Computed values

Formula; Space group; System; Functional; Remark; Result
pair of bare W(110) and, as its reference, amorphous HfO2 with 6.7 OH/nm²; -; "initial uptake of tetrakis(dimethylamido)hafnium after the inhibitor iodoethane (100 Pa; a full layer wherever it stays), precursor at 10 Pa"; transition-state theory on optB88-vdW//r2SCAN+rVV10 (no better than guessing on published processes); "r2SCAN+rVV10 missed its lab check on sticking probabilities; first steps on ideal surfaces, not a film's selectivity; one patch of a glass that a learned potential made; this approach missed its lab check on selectivity; uptake on HfO2 may be too high; uptake on W(110) may be too high"; log10 of the uptake rate on W(110) over that on HfO2 (250 °C) -12.0
wurtzite GaN containing 4.17 at.% neodymium relative to total cations; -; stress-free, one quasi-random Ga46Nd2N48 cell, single domain; DFT-LDA; not checked against measurements; "piezoelectric constant e33 0.89 C/m²; piezoelectric constant e31 -0.48 C/m²; piezoelectric constant e15 -0.35 C/m²; piezoelectric constant e31,f of a clamped film -0.73 C/m²"
O-covered Ir(111) (0.25 ML, fcc sites, 2×2); -; "F atom (bonded to Si; one of 2 alike) of intact adsorbed SiF2, coverage 0.98 per nm²"; r2SCAN ΔSCF on r2SCAN+rVV10 geometries; "not checked against measurements; a bond of the surface opens"; "core-level F 1s binding-energy shift (relative to F bonded to Si in gaseous SiF2, after adding the adsorbate-free surface's work function) -2.75 eV; initial-state part of the F 1s shift (relative to F bonded to Si in gaseous SiF2, after adding the adsorbate-free surface's work function) -0.59 eV; final-state (screening) part of the F 1s shift (relative to F bonded to Si in gaseous SiF2, after adding the adsorbate-free surface's work function) -2.16 eV"
reaction RhCp(CO)2* → Rh(CO)2* + (Cp)* on Rh(111) precovered with 1.9 (Cp) per nm²; -; 1.57 nm² cell; r2SCAN+rVV10//rev-vdW-DF2; "the same calculation in rev-vdW-DF2 missed its lab check on clean surfaces' barriers; DFT didn't follow the whole path; the slab's lower magnetic state isn't used"; "activation barrier from the adsorbed reactant 0.83 eV; energy of the transition state relative to the gas-phase reactant -2.83 eV"
dimerized Si(100)-(2×1) with one terminal Si-H bond per dimer atom; -; "etch step (*Si)2(*SiH)CH + HCl(g) → (*Si)(*SiH)CH2 + *SiCl (HCl breaking the C-Si back bond; C in place of the reacting Si atom), 1.18 nm² cell"; transition-state theory on HSE06-D3(BJ)//r2SCAN+rVV10 with a ωB97M-V cluster correction; r2SCAN+rVV10 missed its lab check on barriers; "log10 of the rate of crossing the barrier in s⁻¹ (from the gas at 1 Torr, per free site, 25 °C) -17.1; log10 of the rate of crossing the barrier in s⁻¹ (from the gas at 1 Torr, per free site, 250 °C) -8.5; log10 of the rate of crossing the barrier in s⁻¹ (from the gas at 1 Torr, per free site, 600 °C) -3.8; log10 of the rate constant of crossing the barrier in s⁻¹ (from the adsorbed state, 25 °C) -11.3; log10 of the rate constant of crossing the barrier in s⁻¹ (from the adsorbed state, 250 °C) -1.3"
a-Al2O3 between tungsten (110) contacts; -; "Al atom (bonded to 3 O at 1.82 to 1.95 Å and 4 W at 2.71 to 3.21 Å; 2.2 Å into the amorphous Al2O3 from the electrode's outer plane) in a stack"; PBEsol ΔSCF on r2SCAN geometries; "atoms' shifts narrowly missed their lab check; one small model of the interface; the stack has a lower, rebuilt form; the shift's zero is unsure by a few tenths of an eV; the frozen core made Al's shifts 12% off in test molecules"; "core-level Al 2p binding-energy shift (relative to the mean line 3 to 5.5 Å from the metal in the amorphous Al2O3) -1.66 eV; initial-state part of the Al 2p shift (relative to the mean line 3 to 5.5 Å from the metal in the amorphous Al2O3) -0.67 eV; final-state (screening) part of the Al 2p shift (relative to the mean line 3 to 5.5 Å from the metal in the amorphous Al2O3) -0.99 eV"
amorphous multicomponent oxide with In, Ga and Zn cations in a mole ratio of 2:1:2; -; "Zn atom (neighbours O at 1.91, 1.95, 2.03 and 2.03 Å; H at 1.78 Å; nearest metal In at 2.91 Å; 1.78 Å from the defect) at an O vacancy holding two H (charge +1; as two H on metals; the missing O was bonded to 3 In and 1 Zn; nearest metals In at 2.0 Å, Zn at 2.1 Å, In at 2.3 Å, In at 2.5 Å and Zn at 3.6 Å)"; LAK on r2SCAN geometries; "a learned potential made the glass; the structure isn't a minimum in HSE06; this form is never the stable one in HSE06"; "net s spin on the atom (in its PAW sphere) -0.013 electrons; net p spin on the atom (in its PAW sphere) -0.009 electrons; net d spin on the atom (in its PAW sphere) 0.090 electrons"
Mg-doped, O-deficient tetragonal Hf0.5Zr0.5O2 (P42/nmc) with Mg on 6.25% of cation sites and compensating vacancies on 3.12% of O sites; -; clamped to the polar phase's (001) plane at 0% biaxial strain, in its own lowest orientation, one quasi-random Hf15Zr15Mg2O62 cell; HSE06 on r2SCAN+rVV10 geometries; "not checked against measurements; the tetragonal cell is distorted, and is tetragonal only on average"; calculated band gap (counting any defect levels) 5.8 eV
Al-doped, O-deficient tetragonal HfO2 (P42/nmc) with Al on 6.25% of cation sites and compensating vacancies on 1.56% of O sites; -; clamped to the polar phase's (111) plane at -3% biaxial strain, in its own lowest orientation, one quasi-random Hf30Al2O63 cell; DFT-LDA; "the same calculation in r2SCAN+rVV10 missed its lab check; the tetragonal cell is distorted, and is tetragonal only on average"; energy relative to the antipolar Pbca film -33.6 meV per formula unit
cyclo[CH2CH2CH2CH2CH2CH2]_ads → cyclo[CH2CH2CH2CH2CH2CH]_ads + H_ads at the copper (111) surface; -; -; optB88-vdW//rev-vdW-DF2; not checked against measurements; reaction energy (each species adsorbed separately) 1.03 eV
V_O in a-In-Ga-O (In:Ga = 3:1); -; 180-atom sample no. 6; HISS; "a learned potential made the glass; not checked against measurements"; transition level below conduction band (+2/0, between each charge's most stable site) -0.11 eV
O vacancy near the interface of HfO2/SiO2 on Si(001) (model 2); -; 0.8 Å into the amorphous SiO2 from interface 1, the upper (001) face of Si against SiO2, total charge 0, reaction: Si-Si + H2O → Si-OH + H-Si; DFT (r2SCAN); "one path at one site in one model; not checked against measurements"; "forward barrier 1.08 eV; reverse barrier 2.80 eV; reaction energy (final less initial state) -1.73 eV"
oxidation of the Si–Si bond in the silicon cluster model Si(SiH3)2(OH)-SiH3 by HO2⁻ in aqueous solution; -; no further explicit waters, etchant at 1 mol/L, multistep oxidation; r2SCAN-D4/SMD//B3LYP-D4; "this method missed its lab check; the change with temperature is unreliable; with so few waters the separated reactants lie too high, so the etchant seems too reactive"; log10 of the Eyring rate per bond in s⁻¹ (80 °C, 1 mol/L of etchant) 5.9
monoclinic P21/c Hf0.5Zr0.5O2 with 12.5% cation-site Ga doping and 3.12% of O sites vacant for charge compensation; -; clamped to the polar phase's (001) plane at +2% biaxial strain, in its own lowest orientation, one quasi-random Hf14Zr14Ga4O62 cell; r2SCAN+rVV10; -; "density 7.601 g/cm³; effective polar phonon frequency 341 cm-1"
α-cristobalite SiO2 (101) with silanol number αOH = 4.9 nm⁻² (single silanols); -; "O atom (in Cl3H2HfO3Sn; bonded to H, Sn and Hf) of the adsorbed product of the step Sn-O-H* + HfCl4 → Sn-O-HfCl3* + HCl (earlier: SnCl4 binds at O-H and loses Cl as HCl, then H2O replaces the grafted group's Cl with OH, releasing HCl (three times)), coverage 0.61 per nm²"; r2SCAN on r2SCAN+rVV10 geometries; the product may have lower forms; "Bader charge of O (ground state) -1.32 e; Bader charge of O (with the core hole, counting its charge) -0.96 e; adsorbate's gain of Bader electrons with the core hole (which overstates the charge transfer) 0.13"
AlP; F-43m; three-layer (111) twin lamella, both faces together; DFT (r2SCAN); not checked against measurements; "fault energy 18.7 mJ/m²; fault energy before relaxation 19.5 mJ/m²"